First-principles data

SevenNet-0 (machine-learned potential) run on BaCdAsF [P4/nmm], keeping the BaCdSbF lattice (remark: without LO-TO splitting) finished: highest phonon wavenumber at q = 0 (without LO–TO splitting) = 211 cm^-1
SevenNet-l3i5+D3(BJ) (machine-learned potential) run on C5H8Se3 [C2/c] (remark: without LO-TO splitting) finished: highest phonon wavenumber at q = 0 (without LO–TO splitting) = 3001 cm^-1
EAM (force field) run on Ta5Co4Mo [P4/mmm] (remark: without LO-TO splitting) finished: highest phonon wavenumber at q = 0 (without LO–TO splitting) = 224 cm^-1
PET-OMat-S (machine-learned potential) run on Y3Cd4Al2 [C2/m] (remark: without LO-TO splitting) finished: highest phonon wavenumber at q = 0 (without LO–TO splitting) = 258 cm^-1
SOGGA run on Co2WSi3 [P-4m2] (remark: without LO-TO splitting) finished: highest phonon wavenumber at q = 0 (without LO–TO splitting) = 415 cm^-1
PET-OMAD-S (machine-learned potential) run on Ga6Al2P5Sb3 [R3m] (remark: without LO-TO splitting) finished: highest phonon wavenumber at q = 0 (without LO–TO splitting) = 422 cm^-1
DFT (PBEsol) run on LaLuO3 [P3m1], -0.75% uniaxial strain parallel to [11-20] (remark: without LO-TO splitting) finished: highest phonon wavenumber at q = 0 (without LO–TO splitting) = 516 cm^-1
DFT (PBEsol) run on ordered Sn1.75Si0.25C [P3m1] (remark: without LO-TO splitting) finished: highest phonon wavenumber at q = 0 (without LO–TO splitting) = 1185 cm^-1